{"formula": "IGZO", "sg": "P2/m", "case": "defect pair of the F interstitial and the F interstitial, Ga and Zn ordered in rows, charge -1, spin 1/2, about Cs symmetry, nucleus: In with 6 O at 2.14 to 2.24 Å, 3.12 Å from the atom with the most spin", "xc": "PBEsol on HSE06 geometries", "remark": "this charge is never the stable one; the sign means little, as η is near 1", "e²Qq/h of ¹¹⁵In [MHz]": 165}